Calculated properties

Crystal, Symmetry, Functional, Formation enthalpy [eV/atom]
HoOI, P4/nmm, r2SCAN+rVV10, -3.1